Calculated properties

When the aqueous cleavage of the Si-N bond of SiCl(OH)2-NHSiH3 (a cluster model of nitride with leftover Cl) by HO2⁻ (keeping its O-O bond) (3 further explicit waters, etchant at 1 mol/L, associative path) is calculated with ωB97M-V/C-PCM//B3LYP-D4 (remark: this method missed its lab check), the Gibbs free energy of the third intermediate (adduct) relative to the separated reactants at 25 °C is -1.2 kJ mol⁻¹, the TS4 Gibbs energy ΔG referenced to the separate reactants at 25 °C (Si–N bond rupture) is 6.5 kJ mol⁻¹ and the ΔGPC relative to isolated reactants (T = 25 °C) is -38.1 kJ mol⁻¹. We ran HSE06 on r²SCAN+rVV10 geometries on a 5L MoSe2 stack with AbA BcB CaC BcB CaC stacking (sites lettered from the bottom, anions in capitals) (remark: not checked against measurements) and found that its EC − E_vac,top at 0.56 of the Γ→K path is -3.943 eV, its contribution of layer 1 from the bottom to the conduction band minimum is 15 %, its contribution of layer 2 from the bottom to the conduction band minimum is 29 %, its contribution of layer 3 from the bottom to the conduction band minimum is 27 %, its contribution of layer 4 from the bottom to the conduction band minimum is 22 % and its contribution of layer 5 from the bottom to the conduction band minimum is 6 %. When a Si atom (bonded to 2 N and 2 C) of intact adsorbed SiMe2(NMe2)2 on clean In2O3(111) (bixbyite, space group Ia-3) (coverage 0.56 per nm²) is calculated with r²SCAN ΔSCF on r²SCAN+rVV10 geometries (remark: not checked against measurements), the Si 2p3/2 core-level shift relative to Si bonded to 2 N and 2 C in gas-phase SiMe2(NMe2)2 is 1.14 eV, the initial-state part of the Si 2p3/2 shift (relative to Si bonded to 2 N and 2 C in gaseous SiMe2(NMe2)2) is 2.27 eV and the final-state (screening) part of the Si 2p3/2 shift (relative to Si bonded to 2 N and 2 C in gaseous SiMe2(NMe2)2) is -1.13 eV. We ran RPBE on Cl on Si's site near Si on Ni's site in orthorhombic NiSi in Pnma (remark: not checked against measurements) and found that its formation energy relative to that of off-center Cl on Ni's site is -0.18 eV. We ran harmonic transition-state theory on RPBE//rev-vdW-DF2 on the elementary step Ru(chd)(CO)3(ads) → Ru(cyclo[CH2CHCHCHCHCH])(CO)3(ads) + H(ads) on CO-precovered Ru(10-15) (5.9 CO/nm²) (1.69 nm² cell, chd: 1,3-cyclohexadiene) (remark: an adsorbate's ring lies on the surface, and has nearly left its metal; an adsorbed state may be short-lived; the barrier may be far too high, as the path may not begin at the reactant's lowest pose) and found that its log10 of the site-normalized backward rate constant in s⁻¹ at unit coverages, 300 °C is -9.3. When interstitial F (2.5 Å into the orthorhombic Hf0.5Zr0.5O2 from the electrode's outer plane that the polarization points towards; nearest its centre are F at 0.0 Å, Zr at 2.1 Å and Zr at 2.1 Å) in a stack of W(001)/orthorhombic Hf0.5Zr0.5O2/W(001) stack with 6.0 extra O atoms per nm² is calculated with PBEsol on r²SCAN geometries (remark: atoms' shifts narrowly missed their lab check; one small model of the interface; the stack has a lower, rebuilt form; includes a wider rearrangement of the stack), the defect-induced ΔEB(O 1s) (initial state, one atom 2.8 Å from the defect center, higher of 2 distinct values there) is 0.42 eV, the defect-induced initial-state O 1s CLS of a single atom at 2.9 Å from the centre of the defect is -0.07 eV, the defect-induced initial-state W 4f CLS of a single atom at 3.0 Å from the centre of the defect is 0.04 eV, the defect-induced initial-state O 1s CLS of a single atom at 3.1 Å from the centre of the defect is 0.00 eV, the defect-induced initial-state O 1s CLS of a single atom at 3.2 Å from the centre of the defect is -0.05 eV and the defect-induced initial-state Hf 4f CLS of a single atom at 3.3 Å from the centre of the defect is -0.05 eV. When an O atom (bonded to 2 In and 2 Zn; 3.73 Å from the defect) at interstitial H (charge -1; as a hydroxyl; nearest metals Zn at 2.5 Å, Zn at 2.8 Å, In at 2.8 Å, In at 2.8 Å and Zn at 2.8 Å) in In-Ga-Zn oxide (amorphous, 5:1:3 metal atomic ratio) is calculated with HSE06 on r²SCAN geometries (remark: such values missed their lab check; a learned potential made the glass; it may ionize in a larger cell; metals trap two of the electrons, and in HSE06 such forms are almost never as stable as charge +1; includes a lasting rearrangement of the glass), the electric quadrupole coupling constant C_Q of the O-17 nucleus is -2.50 MHz. We ran r2SCAN meta-GGA on Au(Ti) in rutile TiO2 in P4_2/mnm (net spin 1 μB at charge -2 and 0 μB at charge -3, in a metastable form at charge -2) (remark: the carrier changes its orbital on the way; depends on the cell's size; a lower state was found; such barriers missed their lab check, and real ones can be far lower) and found that its classical barrier for electron capture at charge state -2 (configuration-coordinate diagram) is 0.00 eV and its Marcus electron-capture barrier, q = -2 is 0.00 eV. When the band of the skeletal bend at CH bonded to two C and Ru (mixed with the antisymmetric Ru-C stretch of CH bonded to two C and Ru; one mode per cell) at the reacting site after the step O-H* + Ru(EtCp)2 → O-Ru(EtCp)* + EtCpH on hydroxyl-covered (0001) face of alpha-Al2O3 with 15.3 bridged OH groups/nm² (1.4 nm² cell) is calculated with r²SCAN+rVV10 (remark: the product may have lower forms), the portion of the band attributable to the stated motion is 53 %. When a Zn atom (bonded to 5 O at 1.98 to 2.25 Å) in amorphous Ga-Zn oxide (Ga:Zn = 1:1) (defect-free, quenched sample 4) is calculated with HSE06 on r²SCAN geometries (remark: such values missed their lab check; a learned potential made the glass), the QCC C_Q for Zn-67 is 14.1 MHz. When a Ga atom (bonded to 4 O; 3.49 Å from the defect) at an O vacancy holding two H (charge 0; as two H on metals; the missing O was bonded to 3 Ga; nearest metals Ga at 1.6 Å, Ga at 2.0 Å, Ga at 2.1 Å, Ga at 3.0 Å and Ga at 3.6 Å) in amorphous Ga2O3 is calculated with r2SCAN meta-GGA (remark: such values missed their lab check; a learned potential made the glass), the ⁷¹Ga quadrupolar coupling constant C_Q is 9.4 MHz and the asymmetry ηQ of the quadrupole coupling tensor is 0.53. When aqueous [Sn(C6H5O7)(OH)2(H2O)]⁻ (octahedral, singlet, ligand bound by 1 alcohol O and 2 carboxyl O, protonated at carboxyl O; ligand, in any protonation state: citrate) is calculated with ωB97M-V/SMD//B3LYP-D4 with no outer waters, the IAO net charge q(Sn) is 1.96 e, the IAO-based charge of coordinated citrate is -2.04 e, the mean IAO fragment charge per hydroxido ligand is -0.55 e, the aqua ligand charge (IAO) is 0.19 e and the IAO charge on the most positive H is 0.445 e. We ran r²SCAN+rVV10 on one Ar atom on free-standing monolayer 1H-WSe2 with two Se vacancies, one in each face and as close as they can be (at the transition state for passing through) (remark: bonds of the sheet break open; new bonds form within the sheet) and found that its highest harmonic vibrational frequency of the guest (sheet fixed) is 215 cm^-1 and its harmonic frequency of the adsorbate's 2nd highest mode (frozen substrate) is 192 cm^-1. When the etch step (*N)SiF3 + HF(g) + H2O(g) → *NH + H2O(g) + SiF4(g) (HF breaking the last Si-N back bond, with H2O as the proton's relay; once the site has reacted with 2 HF) on β-phase Si3N4 (0001) surface functionalized with OH at 6.0 groups/nm² and NH at 6.0 groups/nm² (1.50 nm² cell) is calculated with HSE06-D3(BJ)//r²SCAN+rVV10 with a CCSD(T) cluster correction (remark: r2SCAN+rVV10 missed its lab check on barriers; the reference surface relaxed to a lower form; the surface is metastable, as it has a lower form), the energy of the transition state with respect to the infinitely separated reactants is 0.61 eV and the activation energy of the reverse reaction starting from the adsorbed products is 2.18 eV. We ran r²SCAN ΔSCF on HSE06+D3(BJ) geometries on a Se atom (bonded to 3 W at 2.50 Å; 3.5 Å from the defect's centre; 1.4 Å into the monolayer WSe2 from the other interface) at a Se vacancy (charge -1; spin moment 1 μB; 1.6 Å into the monolayer WSe2 from the interface) in a stack of amorphous HfO2/monolayer WSe2 stack (remark: atoms' shifts narrowly missed their lab check; one small model of the interface; the mean of any spin-split line) and found that its ΔBE (Se 3d, same atom, with defect minus without) is -0.49 eV. When a free-standing [10-10] nanowire (d = 0.92 nm) of hexagonal Al3Ir in P6_3/mmc (32 atoms per repeat, as Al24Ir8, 300 K, current along the wire) is calculated with RPBE on rescaled r²SCAN geometries (remark: not checked against measurements; partly reconstructed from the ideal cut), the conductance in the ballistic limit (Fermi energy shifted by -0.2 eV) is 2.02 G₀, the conductance in the ballistic limit (Fermi energy shifted by -0.1 eV) is 2.56 G₀, the conductance in the ballistic limit (Fermi energy shifted by +0.1 eV) is 2.60 G₀ and the conductance in the ballistic limit (Fermi energy shifted by +0.2 eV) is 3.81 G₀. When the reaction Cu(acac)2(g) + 6 Al(CH3)2Cl(g) → CuAl(s) + 2 Al(acac)(CH3)2(g) + 3 Al(CH3)Cl2(g) + 5 CH3(g) (acac: acetylacetonate) is calculated with ωB97M-V with measured sublimation enthalpies and rev-vdW-DF2's formation energy of the solid (remark: this method missed its lab check), the reaction enthalpy at 298 K is 3.76 eV. We ran TASK on V_Si near the HfSiO4/Si(001) interface (1.8 Å into the Si from interface 1, the upper (001) face of Si against HfSiO4, at a site bonded to 4 Si) (remark: one site in one model; shallow levels aren't counted; a nearby site is lower; a lower state of another sort isn't counted; the defect moves or rebonds away from this site; its rebonding leaves an atom further out short of a bond) and found that its equilibrium charge state at EF = E_VBM of Si is 1 e and its most stable charge state for a Fermi level at the Si conduction-band edge is -2 e. We ran rev-vdW-DF2 on the band of the N-H stretch of weakly hydrogen-bonded NH bonded to three Al (the lower in wavenumber of 2 such; one mode per cell) at the reacting site after the step O-H* + MoO2Cl2 → O-MoO2Cl* + HCl on (10-10) surface of AlN with one OH group bonded to each outermost aluminum and one hydrogen atom to each outermost nitrogen (0.9 nm² cell) (remark: the product may have lower forms) and found that its bond length averaged over the stretching bonds is 1.038 Å. We ran rev-vdW-DF2 on MoBr4* + SiH3* → MoBr3* + SiH3Br* over the Mo/Si-terminated (110) surface of the tetragonal polymorph of MoSi2 and found that its stretched Mo-Br bond length in the TS geometry (bond breaking) is 4.37 Å, its transition-state Br–Si distance for the bond being formed is 3.06 Å, its ν_imag of the transition state (magnitude, slab frozen) is 41 cm^-1, its total net Bader charge of the adsorbed species in the TS geometry is -1.30 e and its ZPE correction to Ea,fwd is -0.01 eV. We ran rev-vdW-DF2 on Mo(111) with subsurface interstitial F (the most weakly bound atom of an adsorbed layer of 9.7 F atoms/nm² (5 per cell), with the others left on the surface, most stable site up to 2.15 Å deep) (remark: metastable, as a structure with another adatom moved lies lower) and found that its lowest of the three F normal-mode frequencies in a rigid host is 318 cm^-1, its median of the three fluorine vibration frequencies in the rigid-lattice approximation is 441 cm^-1 and its F local vibrational mode (LVM) frequency, highest of three, host frozen is 474 cm^-1. We ran r2SCAN meta-GGA on Ta at the Σ13 (431)[-111] symmetric tilt grain boundary in fcc Cu (1.02 solute atoms per nm²) (remark: this method missed its lab check) and found that its lowest segregation energy E_seg,min with respect to the most stable solute site in bulk Cu (negative if bound) is -0.81 eV. When an N vacancy near the interface of pseudomorphic Al0.25Ga0.75N on GaN(0001) (1.6 Å into the Al0.25Ga0.75N from interface 2, the N face, (000-1), of GaN against Al0.25Ga0.75N) is calculated with r2SCAN meta-GGA (remark: one site in one model; shallow levels aren't counted), the stable charge state q for EF anywhere in the GaN band gap is 1 e. We ran ωB97M-V//ωB97X-D3(BJ) on In(OH)2Cl + H2O → In(OH)3 + HCl (gas-phase protonolysis) and found that its ΔrH(298 K) is 83.6 kJ mol⁻¹, its reaction Gibbs energy ΔrG at 100 °C and 1 bar is 86.4 kJ mol⁻¹, its reaction Gibbs energy ΔrG at 200 °C and 1 bar is 86.9 kJ mol⁻¹, its reaction Gibbs energy ΔrG at 300 °C and 1 bar is 87.3 kJ mol⁻¹ and its reaction Gibbs energy ΔrG at 400 °C and 1 bar is 87.6 kJ mol⁻¹.